Simulation summary

Calculations on a defect pair of a Sc-for-Ga substitution and a Ga monovacancy (Sc_Ga–V_Ga) in gallium nitride GaN (charge -1, spin 1, about Cs symmetry, nucleus: Ga with 4 N at 1.92 to 1.95 Å, 1.92 Å from the atom with the most spin, mean of 2 alike) with HSE06 yield a ⁶⁹Ga nuclear quadrupole coupling eQV_zz/h of 11.8 MHz, an asymmetry of the EFG tensor of 0.31, a net spin within the atom's Voronoi cell of -0.005 electrons, an integrated s spin density inside the atomic PAW sphere of -0.006 electrons, a p-projected spin magnetization within the atom's PAW sphere of -0.011 electrons and an integrated d spin density inside the atomic PAW sphere of 0.009 electrons.